Calculated properties

## C₁₆H₂₈N₁₀NiO₁₀ (P1̄, No. 2)
DFT-HSE06 results
calculated E_gap: 4.97 eV